Q: What does DD-PBE0 on r2SCAN+rVV10 geometries give for oxygen-deficient La-doped rutile TiO2 (2 Ti-site La and 1 O vacancy in 8 f.u.) (film orientation: (001), biaxial strain: +2%, space group: P1, configuration: lowest in energy found) (remark: not checked against measurements; the rutile cell is partly reconstructed)?
A: The calculated VBM–CBM gap is 4.5 eV.

Q: What does HSE06 on r2SCAN+rVV10 geometries give for magnesium-doped HfO2 in the polar Pca2_1 phase, Mg on 3.12% of cation sites with compensating V_O on 1.56% of O sites ((111) film, -3% biaxial strain, Hf31MgO63 SQS cell, homogeneous polarization switching via Pbcm with O crossing the cation planes)?
A: The calculated VBM–CBM gap (at the transition state) is 5.2 eV.

Q: What does DFT (PBEsol) give for Al0.75Sc0.25N:Zr with compensating cation vacancies, layered hexagonal with the layers fixed flat, cation-site fractions 18.8% Zr and 6.25% vacant (fully relaxed, single Al24Sc12Zr9N48 SQS) (remark: the same calculation in HSE06 missed its lab check)?
A: The calculated VBM–CBM gap (counting any defect levels) is 1.3 eV.

Task: estimate the HSE06 on r2SCAN+rVV10 geometries result for wurtzite Al0.75Sc0.25N:Be (18.8% of cation sites) with compensating N vacancies (6.25% of N sites) (zero stress, one Al27Sc12Be9N45 SQS supercell, coherent switching path through the planar layered-hexagonal structure).
Answer: calculated VBM–CBM gap (at the transition state) 2.6 eV

Q: What does r2SCAN+rVV10 give for planar-constrained hexagonal h-GaN with 16.7% of the cations replaced by Zn and 16.7% by Zr (fully relaxed, single Ga32Zn8Zr8N48 SQS) (remark: the same calculation in HSE06 missed its lab check)?
A: The calculated VBM–CBM gap (counting any defect levels) is 1.4 eV.

Q: What does HSE06 on r2SCAN+rVV10 geometries give for nickel-doped Hf0.5Zr0.5O2 in the polar Pca2_1 phase, Ni on 9.38% of cation sites with compensating V_O on 4.69% of O sites (zero pressure, single Zr15Hf14Ni3O61 SQS realization, uniform (no nucleation or domain walls) switching through the tetragonal phase)?
A: The calculated VBM–CBM gap (at the transition state) is 3.9 eV.

Q: What does HSE06 on r2SCAN+rVV10 geometries give for a perovskite BaTiO3 supercell of 8 formula units with 2 Ba replaced by La and another 1 Ba removed (lowest-energy config. found, stress = 0, SG Cm) (remark: not checked against measurements)?
A: The calculated VBM–CBM gap is 3.6 eV.

Q: What does HSE06 on r2SCAN+rVV10 geometries give for monoclinic (P21/c) ZrO2 with Sr on 3.12% of the cation sites and compensating vacancies on 1.56% of the O sites (clamped to the polar phase's (001) plane at -2% biaxial strain, in its own lowest orientation, one quasi-random Zr31SrO63 cell) (remark: not checked against measurements)?
A: The calculated VBM–CBM gap (counting any defect levels) is 5.3 eV.

Task: estimate the HSE06 on r2SCAN+rVV10 geometries result for planar-constrained hexagonal h-AlN with 8.33% of the cations replaced by B (in-plane cell vectors of the wurtzite phase's (0001) plane scaled by +3% biaxial strain, one special quasi-random Al44B4N48 cell) (remark: this method missed its lab check).
Answer: calculated VBM–CBM gap (counting any defect levels) 4.5 eV

Task: estimate the HSE06 on r2SCAN+rVV10 geometries result for tetragonal (P42/nmc) ZrO2 with La on 6.25% of the cation sites and compensating vacancies on 1.56% of the O sites (clamped to the polar phase's (001) plane at 0% biaxial strain, in its own lowest orientation, one quasi-random Zr30La2O63 cell) (remark: not checked against measurements).
Answer: calculated VBM–CBM gap (counting any defect levels) 5.5 eV

Task: estimate the hybrid DFT (HSE06) result for europium-doped Hf0.5Zr0.5O2, monoclinic P21/c polymorph, 18.8% cation-site substitution, 4.69% of O sites vacant as compensation (fully relaxed, single Hf13Zr13Eu6O61 SQS) (remark: not checked against measurements; 4f levels left out).
Answer: calculated VBM–CBM gap (counting any defect levels) 5.3 eV

Task: estimate the r2SCAN+rVV10 result for manganese-doped Hf0.5Zr0.5O2 in the polar Pca2_1 phase, Mn on 9.38% of cation sites with compensating V_O on 4.69% of O sites (fully relaxed, single Zr15Hf14Mn3O61 SQS) (remark: not checked against measurements).
Answer: calculated VBM–CBM gap (counting any defect levels) 1.6 eV